Computed values

Formula & Symmetry & System & Theory & Remark & Result \\
\hline
Ga2 Pt1 Rh3 & P2/m & +3% equibiaxial strain in (001) & GGA-PBEsol & without LO-TO splitting & highest Γ-point phonon frequency 248 cm-1 \\
Rb4HgP2 & R-3m & - & r2SCAN meta-GGA & without LO-TO splitting & highest Γ-point phonon frequency 324 cm-1 \\
Mg2 Pt3 Ta1 & P4/mmm & - & GGA-PBEsol & - & (ρλ)_ab 11.58 10⁻¹⁶ Ω m²; ρ$_0$ × λ (∥ c) 9.700 10⁻¹⁶ Ω m²; Hill-averaged Poisson ratio 0.279; longitudinal wave speed c$_L$ in a polycrystal 4.353 km/s; aggregate shear-wave velocity V$_S$ 2.409 km/s; Debye temperature from elastic wave velocities 320.1 K \\
Cd2 O1 Te1 & P$\bar{4}$m2 & - & RPA@r2SCAN & doubtful: the cell and its end members may not have kept one structure & ΔH$_{mix}$ relative to CdTe (F$\bar{4}$3m) and CdO (F$\bar{4}$3m) 182.2 meV/atom \\